Q: What does r2SCAN meta-GGA give for zinc interstitial at the extrinsic Frank partial in silicon (Si) in Fd-3m (Burgers vector 1/3⟨111⟩, line along ⟨110⟩, fault plane (111), core structure: 5/7 ring, with every atom fourfold, one defect per 15.4 Å of line) (remark: this method missed its lab check)?
A: The binding energy to the dislocation (positive = attractive) for a mid-gap Fermi level, charge state 0 at the core and +1 in the bulk is 1.34 eV, the defect–dislocation binding energy for q = +1, positive for attraction is 1.07 eV and the defect–dislocation binding energy for q = 0, positive for attraction is 1.35 eV.

Q: What does r2SCAN meta-GGA give for interstitial hydrogen at the 90° Shockley partial with an gallium core in gallium(III) arsenide (GaAs) in F-43m (Burgers vector 1/6⟨112⟩, line along ⟨110⟩, glide plane (111), core structure: glide set, with the double-period reconstruction, one defect per 16.0 Å of line) (remark: this method missed its lab check in Si; includes the potential of a charged line, which depends on the cell)?
A: The dislocation binding energy for a Fermi level 0.21 eV above the valence band maximum, positive if attractive is 1.54 eV and the dislocation binding energy for a Fermi level 0.82 eV above the valence band maximum, positive if attractive is 1.30 eV.